formula  space group  system  functional  result
Nb8Sn  I4/mmm  -  r2SCAN+SOC  DOS within ~0.2 eV of EF 1.088 states/eV per atom
YPd2Zn4  P42/mnm  (100) surface, 3.7 Å film  DFT (PBEsol)  E_vac − EF 3.91 eV